First-principles data

When an O atom (neighbours Ga at 1.90 Å (which has 4 O), Zn at 1.96 Å (5 O), In at 2.07 Å (4 O); 2.66 Å from the defect) at an O vacancy (charge 0; the missing O was bonded to 4 In; nearest metals In at 2.0 Å, In at 2.1 Å, In at 2.5 Å, In at 2.5 Å and Ga at 3.5 Å) in amorphous InGaZnO4 of low density (5.53 g/cm³) is calculated with r2SCAN meta-GGA (remark: not checked against measurements; a learned potential made the glass; with the core hole its sign may differ), the initial-state O 1s core-level binding energy shift relative to the O average in the defect-free film is 0.53 eV and the initial-state O 1s core-level binding energy shift relative to the same atom in the defect-free structure is 0.49 eV.